{"formula": "Nb2 Si1(210)", "sg": "Pnma", "case": "Si-terminated, with Nb beneath", "xc": "DFT (r2SCAN)", "work function φ [eV]": 4.33}
{"formula": "Al8 Cu4 Eu1(100)", "sg": "I4/mmm", "case": "Al-terminated, with Al and 4 Cu beneath", "xc": "DFT (r2SCAN)", "work function φ [eV]": 4.41}
{"formula": "Ti4GaC2", "sg": "Cmcm", "case": "(010) surface, ending in Ti over Ga", "xc": "DFT (r2SCAN)", "work function φ [eV]": 3.69}
{"formula": "B4 La1 Os4(110)", "sg": "P42/n", "case": "B-terminated, with Os beneath", "xc": "DFT (r2SCAN)", "work function φ [eV]": 5.24}
{"formula": "Zr2Co3Ir", "sg": "R-3m", "case": "(01-12) surface, ending in 2 Co over Zr", "xc": "DFT (r2SCAN)", "work function φ [eV]": 4.14}
{"formula": "B4 Cr2 Mn1 Mo3(011)", "sg": "Amm2", "case": "B-terminated, with Mn beneath", "xc": "DFT (r2SCAN)", "work function φ [eV]": 4.75}
{"formula": "CaCu2P2", "sg": "I4/mmm", "case": "(001) surface, ending in half a plane of Ca over P", "xc": "DFT (r2SCAN)", "work function φ [eV]": 2.92}
{"formula": "europium hexaboride (EuB6)", "sg": "Pm-3m", "case": "(100) slab, Eu-terminated, with B beneath", "experiment": "EuB6 (Pm-3m): work function 4.9 eV (thermionic constant term, thermionic emission)", "xc": "DFT (r2SCAN)", "work function φ [eV]": 2.79}
{"formula": "Ba3 O7 Ru1 Zr1(101)", "sg": "I4mm", "case": "terminated by half a layer of Ba, with O and RuO beneath", "xc": "DFT (r2SCAN)", "work function φ [eV]": 3.36}
{"formula": "C3 In2 Zr5(10-11)", "sg": "R-3m", "case": "Zr-terminated, with C, In, Zr and Zr beneath", "xc": "DFT (r2SCAN)", "work function φ [eV]": 3.23}
{"formula": "Sc6Al2O", "sg": "Fm-3m", "case": "(111) surface, ending in O over Sc3Al", "xc": "DFT (r2SCAN)", "work function φ [eV]": 3.83}
{"formula": "Ge1 Hg1 Se1(101)", "sg": "P21/m", "case": "Hg-terminated, with Ge and Se beneath", "xc": "r2SCAN+rVV10", "work function φ [eV]": 4.31}
{"formula": "Ag8In", "sg": "I4/mmm", "case": "(110) surface, ending in Ag2In over 3 Ag", "xc": "DFT (r2SCAN)", "work function φ [eV]": 4.20}
{"formula": "SrIrIn6", "sg": "Pmma", "case": "(001) surface, ending in 2 In over In", "xc": "DFT (r2SCAN)", "work function φ [eV]": 4.26}
{"formula": "trizinc diantimonide (Zn3Sb2)", "sg": "C2/m", "case": "(100) slab, Zn-terminated, with Sb beneath", "xc": "r2SCAN+rVV10", "work function φ [eV]": 3.96}
{"formula": "EuCu", "sg": "Pnma", "case": "(100) surface, ending in Eu over Cu", "xc": "DFT (r2SCAN)", "work function φ [eV]": 2.32}
{"formula": "Ge1 In4 La3(101)", "sg": "I4/mcm", "case": "Ge-terminated, with In beneath", "xc": "DFT (r2SCAN)", "work function φ [eV]": 3.59}
{"formula": "In1 Y2(0001)", "sg": "P63/mmc", "case": "Y-terminated, with Y2In2 beneath", "xc": "DFT (r2SCAN)", "work function φ [eV]": 2.81}
{"formula": "Nb1 Sb1 Si1(001)", "sg": "P4/nmm", "case": "Sb-terminated, with Nb beneath", "xc": "DFT (r2SCAN)", "work function φ [eV]": 4.89}
{"formula": "In3 La12 Mg1(001)", "sg": "P4/mmm", "case": "LaMg-terminated, with 2 La beneath", "xc": "DFT (r2SCAN)", "work function φ [eV]": 2.79}
{"formula": "Au1 Sn1 Zn1 Zr1(001)", "sg": "Pmmm", "case": "AuZn-terminated, with ZrSn beneath", "xc": "DFT (r2SCAN)", "work function φ [eV]": 4.21}
{"formula": "MnIr5", "sg": "P2/m", "case": "(10-1) surface, ending in Mn over Ir", "xc": "DFT (r2SCAN)", "work function φ [eV]": 4.50}
{"formula": "C14 YMg2", "sg": "P63/mmc", "case": "(0001) surface, ending in Y over Mg", "xc": "DFT (r2SCAN)", "work function φ [eV]": 3.36}
{"formula": "La5AgZn4", "sg": "P4/mmm", "case": "(100) surface, ending in 5 La over AgZn4", "xc": "DFT (r2SCAN)", "work function φ [eV]": 2.93}